Computed values

| Crystal | Symmetry | Method | Bulk elastic modulus [GPa] |
|---|---|---|---|
| cubic perovskite PbSnO3 | - | LDA | 181 |
| ordered Li0.75Na0.25 | Fm-3m, #225 | LDA | 12 |
| SiGe | P-3m1 | PBEsol | 82 |
| Si6GeSn5 | Cm, #8 | LDA | 58 |